Calculated properties

Compound  Space group  Case  Theory  Remark  Work function Φ [eV]
tetragonal Ti$_{3}$Sn (100)  I4/mmm, No. 139  t$_{film}$ = 8.0 Å  hybrid DFT (HSE06)  -  4.12
indium(II) sulfide (InS)  -  Ge substitutional on In ($\mathrm{Ge_{In}}$) in a sheet, substituted fraction x = 1/18  DFT (r2SCAN)  doubtful  4.62